DFT results

[PBEsol ΔSCF on r2SCAN+rVV10 geometries] α-cristobalite SiO2(101) surface with 4.9 single silanol groups per nm², surface O atom (bonded to Si, and to W of the adsorbate; 0.3 Å below the adsorbate-free surface's top heavy atom) beside the adsorbed product of the step O-WCl4* + H2O → O-WCl3(OH)* + HCl (earlier: WCl5 binds at O-H and loses Cl as HCl), coverage 0.61 per nm² (remark: its lab check passed, but had no case like this; the product may have lower forms): O 1s binding energy (referenced to the vacuum level of the adsorbate-free surface, calibrated to one measured line) = 537.67 eV, O 1s core-level shift with respect to the substrate line = -0.27 eV
[r2SCAN ΔSCF on r2SCAN+rVV10 geometries] adsorbate-free Cu(111), O atom (bonded to H and C, and to Cu of the surface) of intact adsorbed iPrOH, coverage 1.14 per nm²: binding energy of the O 1s photoemission line (zero at the Fermi level, calibrated using one measured line) = 532.70 eV
[HSE06 ΔSCF on r2SCAN+rVV10 geometries] am-Al2O3 with a surface OH concentration of 7.2 per nm², O atom (in C2H4O; bonded to C, and to 2 Al of the surface) of reacted MeCHO (bonded to the surface, from which H2O came loose), coverage 0.90 per nm² (remark: one small patch, and a learned potential made the glass; the surface is metastable, as it has a lower form; other products may be lower): O 1s binding energy (referenced to the vacuum level of the adsorbate-free surface, calibrated to one measured line) = 536.93 eV, O 1s core-level shift with respect to the substrate line = 0.94 eV
[RPBE ΔSCF on r2SCAN+rVV10 geometries] Mo(110) with one threefold-site O atom per two top-layer Mo atoms (2×1 periodicity), surface O atom (bonded to 3 Mo, and to Ga of the adsorbate; 0.1 Å above the adsorbate-free surface's top heavy atom) beside intact adsorbed GaEt3, coverage 0.89 per nm² (remark: its lab check passed, but had no case like this; at best metastable, as a reacted form is lower): binding energy of the O 1s photoemission line (zero at the Fermi level, calibrated using one measured line) = 530.50 eV
[PBEsol ΔSCF on r2SCAN+rVV10 geometries] hydroxylated (-111) surface of monoclinic HfO2 with 2.3 terminal and 2.3 bridging OH groups per nm², O atom (bonded to C) of intact adsorbed CO, coverage 0.76 per nm² (remark: its lab check passed, but had no case like this; less sure, as electrons probably drifted into a level that the hole pulls down): O 1s binding energy (referenced to the vacuum level of the adsorbate-free surface, calibrated to one measured line) = 540.32 eV, O 1s core-level shift with respect to the substrate line = 4.97 eV
[PBEsol ΔSCF on r2SCAN+rVV10 geometries] bare, unpassivated (100) MgO, surface O atom (bonded to 4 Mg, and to Si of the adsorbate; 0.6 Å above the adsorbate-free surface's top heavy atom) beside intact adsorbed Si2Cl6, coverage 0.71 per nm² (remark: its lab check passed, but had no case like this; a bond of the surface opens): O 1s binding energy (referenced to the vacuum level of the adsorbate-free surface, calibrated to one measured line) = 535.99 eV, O 1s core-level shift with respect to the substrate line = 1.96 eV
[LAK ΔSCF on r2SCAN geometries] orthorhombic Hf0.5Zr0.5O2 between W(001) electrodes with 6.0 more O per nm², O atom (bonded to 2 Hf at 2.06 to 2.21 Å and 2 Zr at 2.22 to 2.66 Å; 2.1 Å from the defect's centre; 4.0 Å into the orthorhombic Hf0.5Zr0.5O2 from the electrode's outer plane that the polarization points away from) at an O vacancy (3.9 Å into the orthorhombic Hf0.5Zr0.5O2 from the electrode's outer plane that the polarization points away from) in a stack (remark: atoms' shifts narrowly missed their lab check; one small model of the interface; the stack has a lower, rebuilt form; includes a wider rearrangement of the stack; the oxide's binding energies are probably too high): oxygen 1s photoelectron binding energy Eb below the Fermi level, calibrated to one experimental reference line = 530.85 eV
[PBEsol ΔSCF on r2SCAN+rVV10 geometries] bare, unpassivated (10-10) AlN, O atom (in C2H3O2; bonded to C, and to Al of the surface; one of 2 alike) of reacted acetic acid (split into C2H3O2 (on Al) and H (on N)), coverage 1.08 per nm² (remark: its lab check passed, but had no case like this; other products may be lower): O 1s binding energy (referenced to the vacuum level of the adsorbate-free surface, calibrated to one measured line) = 537.93 eV